Simulation summary

| formula | space group | system | theory | remark | result |
|---|---|---|---|---|---|
| ordered Hf0.5Zr0.5S1.5Te0.5 | P-3m1 | neutral Zr vacancy (V_{Zr}), 36-atom cell, from the pure elements | r²SCAN | doubtful: it includes the strain energy of another functional's geometry | formation energy E_f 4.91 eV |
| 3R beta-CuCNS | R3m | Ti incorporated on the Cu sublattice (Ti_{Cu}), 1 in 16 | HSE06 | - | substitution energy E_sub 0.41 eV |